Formula & Space group & System & Method & Remark & l = 1 component of the spin population in the atom's PAW sphere [electrons] \\
\hline
θ-Al2O3 & C2/m & Mg on Al's site next to a vacancy of Al, charge -1, spin 3/2, on the Al site with 4 O at a mean 1.77 Å and the Al site with 6 O at a mean 1.93 Å, about Cs symmetry, nucleus: O with 3 Al at 1.89 to 1.91 Å and 1 O at 2.17 Å, 5.57 Å from the atom with the most spin & DFT-HSE06 & the ground state is unsure & 0.459 \\
HfO2 & Pca21 & La on Hf's site next to Ta on Hf's site, charge -3, spin 1/2, about C1 symmetry, nucleus: O with 4 Hf at 2.13 to 2.26 Å, 3.67 Å from the atom with the most spin & DFT-HSE06 & the electron may be partly the host's own & 0.004 \\
monoclinic ZrO$_{2}$ & P2$_{1}$/c, #14 & H–Si defect pair ($\mathrm{H_{i}}$–$\mathrm{Si_{Zr}}$), charge 0, spin 1/2, about C1 symmetry, nucleus: O with 1 Si at 1.63 Å and 2 Zr at 2.13 to 2.24 Å, 1.63 Å from the atom with the most spin & DFT-HSE06 & this charge is never the stable one & 0.037 \\